crystal  space group  theory  result
Mg3Al2N4 (magnesium aluminum nitride)  C2/c  r2SCAN + spin-orbit coupling  spin-splitting energy ΔE (VB) 0.00 meV; valence-band spin-splitting coefficient α 0.00 eV Å; conduction band spin-splitting energy 0.00 meV; conduction-band spin-splitting constant α 0.00 eV Å
Sc3RhZn3Ge2  P-62m  r2SCAN  reflectance at a wavelength of 450 nm 52 %; reflectance at a wavelength of 550 nm 41 %; reflectance at a wavelength of 633 nm 49 %; reflectance at a wavelength of 650 nm 50 %
Cu5AuZn4  P4/mmm  r2SCAN  occupation n_3d per Cu atom 9.8; occupied Cu 3d band center relative to the Fermi level -3.27 eV; occupation n_5d per Au atom 9.8; occupied Au 5d band center relative to the Fermi level -4.82 eV; occupation n_3d per Zn atom 10; occupied Zn 3d band center relative to the Fermi level -7.74 eV
Pr2Nd2NBr2Cl3  C2/m  r2SCAN+rVV10  cell volume per atom 26 Å3/atom
Ti-Ag compound TiAg2  P4/nmm  r2SCAN  titanium electric field gradient (V_zz) -0.32 ×10²¹ V/m²; titanium electric field gradient (EFG) asymmetry parameter 0.00; absolute value of eQV_zz/h at the titanium nucleus 1.90 MHz; highest pure quadrupole resonance frequency of titanium 0.407 MHz
Cu2GeF8  C2/m  r2SCAN+U+rVV10  Ge–F nearest-neighbor distance 1.80 Å; Cu–F nearest-neighbor distance 1.85 Å
Ca-Pd-Zn compound Ca2Pd2Zn  C2/c  r2SCAN  occupation n_4d per Pd atom 9.6; occupied Pd 4d band center relative to the Fermi level -3.07 eV; occupation n_3d per Zn atom 10; occupied Zn 3d band center relative to the Fermi level -7.27 eV
Ba2Pt6ZnSi (barium platinum zinc silicide)  R-3m  r2SCAN  CIE L* 77; color coordinate a* 3; b* coordinate in CIELAB colour space -3; metric chroma C*_ab 4
Sr7Mn4O12 (strontium manganese oxide)  P21/c  r2SCAN + spin-orbit coupling  magnetic anisotropy constant K 0.21 MJ/m³; MAE 0.11 meV per magnetic atom
Cu-Ag compound Cu2Ag7  I4/mmm  r2SCAN  absorption cross section per unit volume of a small sphere in water from 400 to 700 nm 39 μm²/μm³; absorption cross section per unit volume of a small sphere in water from 700 to 1350 nm 0.47 μm²/μm³
C3H5N3O5Sr  Ima2  r2SCAN+rVV10  hole eff. mass (a direction) 8.7 m0; hole effective mass along b 14 m0; m*_h,∥c 16 m0
CsAuBr2 (cesium gold bromide)  R-3m  r2SCAN+rVV10  electron effective mass 0.70 m0
ScCu2Zn2Ga2  C2/m  r2SCAN  shear modulus μ 30.8 GPa; E 83.6 GPa; Poisson's ratio σ 0.35; mass density 6.95 g cm⁻³; bulk modulus under hydrostatic loading 94.3 GPa; universal elastic anisotropy index 5.4
Nb2NiSe6 (niobium nickel selenide)  C2/m  r2SCAN+rVV10  mean Ni Bader volume 13.3 Å3; mean Nb Bader volume 13.0 Å3; mean Se Bader volume 26.1 Å3
Ca-Au-Al compound Ca3Au3Al  C2/m  r2SCAN  CIE L* 82; color coordinate a* 4; b* coordinate in CIELAB colour space 6; metric chroma C*_ab 7
Mn2AgAu8  C2/m  r2SCAN  E_form -0.2 eV/atom